Formula & System & Functional & net Bader charge of the reacting Ru atom at the TS [e] & net Bader charge of the reacting C atom at the TS [e] & net Bader charge of the reacting H atom at the TS [e] \\
\hline
Ru(0001) (clean surface) & reaction Ru(EtCp)2 → C14H17Ru* + H* (by C-H scission; Ru(EtCp)2 = bis(ethylcyclopentadienyl)ruthenium) at a full inhibitor layer of thiophene (bound by thiophene → C4H4S*; 2.5 per nm²), lateral cell area: 1.57 nm² & r²SCAN+rVV10 & 0.16 & -0.27 & -0.01 \\